| crystal | space group | case | theory | remark | surface energy σ [J m-2] |
|---|---|---|---|---|---|
| LaNb3O9 | C2/m | (110) surface plane | r²SCAN | - | 1.07 |
| SrCd3GeS6 | Cc | (201) surface plane | r²SCAN | - | 0.45 |
| LiRhAl2 | Fm-3m | (111) surface plane | r²SCAN | - | 1.37 |
| AgMg23Cd7GaO32 | Cm | (110) surface plane | r²SCAN | - | 1.28 |
| Sr2NiBi | Pnma | (100) surface plane | GGA-PBEsol | - | 0.63 |
| Zn7Be24GeTe32 | Cm | (111) surface plane | r²SCAN | - | 0.33 |
| CdZn7Se8 | F-43m | (100) surface | r²SCAN | - | 0.54 |
| LiHfCu4 | F-43m | (210) surface plane | r²SCAN | - | 1.78 |
| In18WN20 | P21/m | (110) surface | r²SCAN | - | 1.45 |
| Sr16Sn7WO32 | P2/m | (110) surface plane | r²SCAN | - | 0.98 |
| SrPdIn2 | Cmcm | (010) surface plane | r²SCAN | - | 0.66 |
| Sc4Zr9S24 | C2/m | (010) surface | r²SCAN | - | 0.73 |
| Y3Pd2 | P4/mbm | (301) surface plane | r²SCAN | - | 1.18 |
| Ba2SrMgTa2O9 | P3m1 | (11-21) surface plane | r²SCAN | - | 1.24 |
| Nb6Tc7Al | R-3 | (07-72) surface plane | r²SCAN | - | 2.99 |
| BeAl2C2 | P-4m2 | (102) surface plane | r²SCAN | may be polar | 1.97 |
| Pb3Hf2O10 | P21/c | (011) surface | r²SCAN | - | 1.21 |
| Y2AcS4 | Cmcm | (130) surface plane | r²SCAN | - | 0.67 |
| Cd4Ta2O9 | P21/c | (100) surface | r²SCAN | - | 1.13 |
| Ti4Os5Ge | P4/m | (120) surface plane | r²SCAN | - | 2.93 |
| BaAl3 | Cmcm | (110) surface plane | r²SCAN | - | 0.69 |
| BeAl2SiO6 | Cmcm | (201) surface plane | r²SCAN | - | 1.56 |
| ZrPt5Al | Cmmm | (010) surface plane | r²SCAN | - | 1.97 |
| CrB | Cmcm | (010) surface plane | r²SCAN | - | 2.91 |